{"compound": "hexagonal AgPt3", "space_group": "No. 187", "method": "HSE06 hybrid DFT", "DOS within ~0.2 eV of EF [states/eV per atom]": 0.732, "mean magnitude of the group velocity on the Fermi surface [10⁵ m/s]": 6.318}
{"compound": "orthorhombic GeSi2VW2", "space_group": "No. 65", "method": "LAK", "DOS within ~0.2 eV of EF [states/eV per atom]": 0.617}
{"compound": "rhombohedral AgB", "space_group": "No. 166", "method": "DFT-LDA", "DOS within ~0.2 eV of EF [states/eV per atom]": 0.284}
{"compound": "cubic Mn7Pd", "space_group": "No. 225", "method": "LDA+SOC", "DOS within ~0.2 eV of EF [states/eV per atom]": 2.454, "maximum local spin moment [μ_B]": 2.902, "magnitude of the largest atomic orbital magnetic moment [μ_B]": 0.021}
{"compound": "rhombohedral CrNY2", "space_group": "No. 166", "method": "DFT (PBEsol)", "DOS within ~0.2 eV of EF [states/eV per atom]": 0.755, "mean magnitude of the group velocity on the Fermi surface [10⁵ m/s]": 2.617, "spin polarisation near the Fermi level [%]": 13.84, "G_Hill [GPa]": 42.91, "Young's modulus E in the Hill approximation [GPa]": 102.6, "c11 [GPa]": 163.0}
{"compound": "orthorhombic Ir2ScTa", "space_group": "No. 65", "method": "r2SCAN+SOC", "DOS within ~0.2 eV of EF [states/eV per atom]": 0.678, "mean magnitude of the group velocity on the Fermi surface [10⁵ m/s]": 4.389}
{"compound": "rhombohedral GeTa2W3", "space_group": "No. 166", "method": "mBEEF", "DOS within ~0.2 eV of EF [states/eV per atom]": 0.292}
{"compound": "tetragonal CoCuNi2", "space_group": "No. 123", "method": "PBEsol+SOC", "DOS within ~0.2 eV of EF [states/eV per atom]": 0.850, "maximum local spin moment [μ_B]": 1.687, "magnitude of the largest atomic orbital magnetic moment [μ_B]": 0.077}
{"compound": "tetragonal CuIn4Ni", "space_group": "No. 123", "system": "in the NiAgIn4 lattice", "method": "r2SCAN+rVV10", "DOS within ~0.2 eV of EF [states/eV per atom]": 0.374}
{"compound": "ZrHfSe2Te2", "space_group": "P2/m", "system": "on the lattice of ZrTiSe2Te2", "method": "vdW-DF3-opt2", "DOS within ~0.2 eV of EF [states/eV per atom]": 0.234}
{"compound": "Sr4CdCuP2As2", "space_group": "Pm", "method": "optB88-vdW", "DOS within ~0.2 eV of EF [states/eV per atom]": 0.410}
{"compound": "trigonal C5MoSi4", "space_group": "No. 156", "method": "OFR2", "DOS within ~0.2 eV of EF [states/eV per atom]": 0.163}